{"compound": "AgScSr2Te4", "space_group": "P2/m, monoclinic", "method": "r2SCAN meta-GGA", "volume [Å³ per atom]": 31.9}
{"compound": "Mo2WHfSi8", "space_group": "Cmmm, orthorhombic", "system": "neutral Si vacancy (next to 4 Mo, 5 Si and 1 W), 24-atom supercell, elemental reference states", "method": "SOGGA", "remark": "doubtful: it includes the strain energy of another functional's geometry", "defect formation energy [eV]": 3.66}